Computed values

Crystal  Space group  System  measured  Functional  Result
orthorhombic W$_{2}$IrB$_{6}$ (tungsten iridium boride)  No. 63  -  -  PBE  density 12.20 g/cm³; cohesive energy 7.18 eV/atom; states at Fermi level 0.18 per eV per atom
orthorhombic KOH·2H$_{2}$O  No. 38  -  -  r²SCAN+rVV10  density 1.58 g/cm³; energy above competing phases 33 meV/atom; cohesive energy 3.57 eV/atom
triclinic CaSnSiO$_{5}$  No. 2  -  CaSnSiO5 (malayaite, C2/c): density = 4.3 g/cm³  r2SCAN  density 4.53 g/cm³; energy above competing phases -3 meV/atom; cohesive energy 5.78 eV/atom
monoclinic TiFe$_{2}$NiSi$_{3}$ (titanium iron nickel silicide)  No. 12  no spin  -  r2SCAN  density 5.89 g/cm³; cohesive energy 4.92 eV/atom; states at Fermi level 0.449 per eV per atom
orthorhombic EuRe$_{2}$B$_{6}$ (europium rhenium boride)  No. 71  -  -  r2SCAN  density 10.65 g/cm³; energy above competing phases 55 meV/atom; cohesive energy 6.45 eV/atom; states at Fermi level 0.39 per eV per atom
triclinic NiVF$_{8}$ (nickel vanadium fluoride)  No. 2  -  -  r²SCAN+U  density 3.33 g/cm³
cubic Rb(ClO$_{4}$)He  No. 216  -  -  r2SCAN  density 2.83 g/cm³; energy above competing phases 44 meV/atom; cohesive energy 2.52 eV/atom
orthorhombic Ba$_{2}$SbCl  No. 62  -  -  r²SCAN+rVV10  density 4.70 g/cm³; energy above competing phases 60 meV/atom; cohesive energy 4.08 eV/atom
Pd2AgCd  Fm-3m  -  -  r2SCAN  density 10.91 g/cm³; cohesive energy 3.33 eV/atom; states at Fermi level 0.244 per eV per atom
orthorhombic Ca$_{3}$P$_{3}$N$_{7}$  No. 20  -  -  r2SCAN  density 3.18 g/cm³; energy above competing phases 59 meV/atom; cohesive energy 4.96 eV/atom
NaYb2F5  Pbam  -  -  r2SCAN  density 7.49 g/cm³; energy above competing phases 66 meV/atom; cohesive energy 4.88 eV/atom
trigonal Th$_{2}$GeH$_{3}$  No. 164  -  -  r2SCAN  density 9.30 g/cm³; cohesive energy 4.42 eV/atom; states at Fermi level 0.437 per eV per atom
tetragonal ordered K$_{0.5}$Li$_{0.5}$I  No. 122  -  -  r²SCAN+rVV10  density 3.39 g/cm³; energy above competing phases 47 meV/atom; cohesive energy 2.85 eV/atom
monoclinic Sr$_{2}$Ru$_{3}$O$_{10}$ (strontium ruthenium oxide)  No. 12  -  -  r2SCAN  density 5.32 g/cm³; energy above competing phases 77 meV/atom; cohesive energy 5.04 eV/atom
cubic TmPd2In  Fm-3m  -  -  PBE  density 10.76 g/cm³; energy above competing phases -42 meV/atom; states at Fermi level 0.48 per eV per atom
half-Heusler GdAuPb  -  -  -  r2SCAN  density 11.65 g/cm³; cohesive energy 4.21 eV/atom; states at Fermi level 0.022 per eV per atom
orthorhombic CaBiO$_{2}$I  No. 63  -  -  r²SCAN+rVV10  density 6.39 g/cm³; energy above competing phases -73 meV/atom; cohesive energy 4.43 eV/atom
KAs  P212121  -  -  r²SCAN+rVV10  density 3.11 g/cm³; energy above competing phases -26 meV/atom; cohesive energy 2.58 eV/atom
Ba3Sc4O9  R-3m  -  -  PBE  density 5.20 g/cm³; energy above competing phases -8 meV/atom; cohesive energy 6.36 eV/atom
hexagonal RbLa$_{3}$O$_{5}$ (rubidium lanthanum oxide)  No. 186  -  -  r2SCAN  density 5.85 g/cm³; energy above competing phases 51 meV/atom; cohesive energy 6.22 eV/atom
tetragonal intermetallic Pd$_{2}$PtSn  No. 123  -  -  r2SCAN  density 13.58 g/cm³; energy above competing phases -3 meV/atom; cohesive energy 4.77 eV/atom; states at Fermi level 0.20 per eV per atom
MnTiO3  R3c  -  density = 4.68 g/cm³ (LiNbO3 structure (MnTiO3-II))  r²SCAN+U  density 4.65 g/cm³
monoclinic BaCoMnOSe$_{2}$  No. 11  -  -  r2SCAN  density 5.09 g/cm³; energy above competing phases 18 meV/atom; cohesive energy 4.53 eV/atom
triclinic NbVO$_{3}$(OH)  No. 1  -  -  r²SCAN+rVV10  density 4.99 g/cm³; energy above competing phases 49 meV/atom; cohesive energy 6.04 eV/atom
tetragonal LaAuAs (lanthanum gold arsenide)  No. 129  -  -  r2SCAN  density 9.29 g/cm³; energy above competing phases 267 meV/atom; cohesive energy 4.37 eV/atom; states at Fermi level 0.80 per eV per atom
TmTaO4  P2/c  -  -  HSE06  density 9.61 g/cm³; energy above competing phases -61 meV/atom
rhombohedral intermetallic WFe$_{3}$Co$_{2}$Al$_{4}$  No. 166  -  -  r2SCAN  density 8.18 g/cm³; cohesive energy 4.84 eV/atom
monoclinic Tb$_{2}$MgS$_{4}$ (terbium magnesium sulfide)  No. 12  -  Tb2MgS4 (MnY2S4 type): density = 5.15 g/cm³ (X-ray)  r²SCAN+rVV10  density 4.79 g/cm³; energy above competing phases 51 meV/atom
cubic intermetallic K$_{4}$Na$_{5}$Li$_{3}$Bi$_{4}$  No. 215  -  -  PBE  density 4.00 g/cm³; energy above competing phases 41 meV/atom; cohesive energy 1.89 eV/atom
rhombohedral MoO(OH)  No. 160  -  -  r²SCAN+U  density 5.10 g/cm³; energy above competing phases -12 meV/atom
monoclinic Li$_{2}$FeCl$_{5}$ (lithium iron chloride)  No. 15  -  -  r²SCAN+U  density 2.54 g/cm³; energy above competing phases 25 meV/atom
tetragonal CsMnO$_{2}$ (cesium manganese oxide)  No. 141  -  -  r²SCAN+U  density 4.56 g/cm³; states at Fermi level 0.29 per eV per atom